Li₂GaAlO₄ in Pc, monoclinic, +3% biaxial strain parallel to (001)
functional: MACE-MPA-0+D3(BJ) (machine-learned potential)
strain-induced change in total energy: 10.19 meV/atom
avg. in-plane stress (+ = tension): 4.986 GPa

Ca₂LaTaO₆ in Pmm2, orthorhombic
functional: GGA-PBEsol
lowest zone-centre optic mode frequency (negative when imaginary): -145.3 1/cm

hafnium titanate in Cm, monoclinic, +1% biaxial strain parallel to (010)
functional: PW91
remark: doubtful
mh* (harmonic average over directions): 5.001 m₀

TlSrHg₂ in Fm3̄m, cubic
functional: r²SCAN
near-Fermi-level density of states (DOS, window half-width ≈ 0.2 eV): 0.523 states/eV per atom
⟨vF⟩: 8.719 10⁵ m/s